Calculations on an adsorbed SiH layer on the Si-terminated (021) surface of C49-phase TiSi2 (lattice constants a < c < b) (1.36 nm² cell) with rev-vdW-DF2 yield a work function at a coverage of 0.7 per nm² of 4.81 eV, a q_Bader per adsorbate (average, 0.7 nm⁻²) of -0.18 e, a work function at a coverage of 2.2 per nm² of 4.63 eV, a q_Bader per adsorbate (average, 2.2 nm⁻²) of -0.19 e, a work function at a coverage of 3.7 per nm² of 4.48 eV and a q_Bader per adsorbate (average, 3.7 nm⁻²) of -0.19 e.

With rev-vdW-DF2, we obtain for an adlayer of Cp on Si-terminated IrSi(011) (axes b < a < c) (1.57 nm² cell) a work function at a coverage of 2.5 per nm² of 4.36 eV, a q_Bader per adsorbate (average, 2.5 nm⁻²) of -1.21 e, a work function at a coverage of 3.2 per nm² of 4.48 eV, a q_Bader per adsorbate (average, 3.2 nm⁻²) of -0.95 e, a work function at a coverage of 3.8 per nm² of 4.55 eV and a q_Bader per adsorbate (average, 3.8 nm⁻²) of -0.79 e.

With rev-vdW-DF2, we obtain for an adlayer of tmeda on Ni/Si-terminated NiSi(111) (1.54 nm² cell, tmeda: tetramethylethylenediamine) a work function at a coverage of 2.6 per nm² of 2.04 eV and a q_Bader per adsorbate (average, 2.6 nm⁻²) of -0.06 e.

With rev-vdW-DF2, we obtain for N(CH3)2 adlayer on Si-terminated CoSi2(111) (1.12 nm² cell) (remark: the surface itself rearranges; a forced packing, past saturation) a work function at a coverage of 8.1 per nm² of 3.13 eV and a q_Bader per adsorbate (average, 8.1 nm⁻²) of -0.72 e.

With RPBE on rescaled r2SCAN geometries, we obtain for a freestanding 2.34-nm-thick (110)-oriented thin film of Ta [No. 229] (10 atomic layers) (remark: this method missed its lab check on elements' work functions) a work function Φ of 4.61 eV.

With r2SCAN+rVV10, we obtain for a pseudomorphically strained Ta thin film on an adsorbate-free MgO(100) substrate (3 monolayers) a WF of 4.56 eV, a d_min(first layer–O_sub) of 2.28 Å, a Bader charge q per atom, first atomic layer of -0.12 e, an absolute value of the Hirshfeld-projected spin moment per atom, top layer of 0.00 μB and a d-band center of the topmost atomic layer (E_F = 0) of 0.89 eV.

With r2SCAN on rescaled PBEsol geometries, we obtain for a freestanding 0.8-nm-thick (110)-oriented thin film of CoAl [No. 221] (4 atomic layers, with 8.9 F atoms/nm² adsorbed in an ordered layer on the top face) (remark: this method missed its lab check on elements' work functions) a work function Φ averaged over both faces of 5.00 eV.

Calculations on Ca adatom on free-standing 1H-TaS2 monolayer with a Ta monovacancy (where it lands, in a periodic sheet of 47 atoms) with rev-vdW-DF2 yield a work function of the atom-bearing side of 4.58 eV.

Calculations on an adlayer of CoCp on Co/Si-terminated CoSi(100) (1.17 nm² cell) with rev-vdW-DF2 yield a work function at a coverage of 0.9 per nm² of 4.33 eV, a q_Bader per adsorbate (average, 0.9 nm⁻²) of -0.20 e, a work function at a coverage of 1.7 per nm² of 4.11 eV, a q_Bader per adsorbate (average, 1.7 nm⁻²) of -0.25 e, a work function at a coverage of 2.6 per nm² of 4.04 eV and a q_Bader per adsorbate (average, 2.6 nm⁻²) of -0.28 e.

With RPBE on rescaled r2SCAN geometries, we obtain for a free-standing 1.25 nm thick (001) film of TiSi [Pnma] (20 atomic layers, both faces Si/Ti-terminated and cut 1.13 Å above the next Si/Ti layer) (remark: this method missed its lab check on elements' work functions) a work function Φ of 3.78 eV.

Calculations on a free-standing 1.47 nm thick (110) film of RhAl [Pm-3m] (7 atomic layers) with r²SCAN (remark: this method missed its lab check on elements' work functions) yield a work function Φ of 4.94 eV.

With r²SCAN, we obtain for a suspended 0.96 nm diameter [100]-oriented nanowire of TiN [No. 225] (32 atoms per repeat, as Ti16N16) (remark: this method missed its lab check on elements' work functions; magnetic here, unlike the bulk, perhaps spuriously) a work function Φ of 2.74 eV.